Simulation summary

Crystal, Space group, System, Theory, Remark, Isotropic ²⁷Al hyperfine coupling a [MHz], Axial ²⁷Al hyperfine coupling b (A∥ = a + 2b) [MHz]
α-Al₂O₃, -, "Cl–Zr complex (Cl_{O}–Zr_{Al}), charge +1, spin 1/2, about C1 symmetry, nucleus: Al with 6 O at 1.80 to 1.99 Å, 3.18 Å from the atom with the most spin", PBEsol on HSE06 geometries, the isotropic part lacks core polarization, 17.5, 0.78
wurtzite AlN, "P6₃mc, No. 186", "S–Ti complex (S_{N}–Ti_{Al}), charge +1, spin 1/2, about Cs symmetry, nucleus: Al with 4 N at 1.86 to 1.91 Å, 3.26 Å from the atom with the most spin, mean of 2 alike", r2SCAN on HSE06 geometries, the isotropic part lacks core polarization, 5.77, 0.78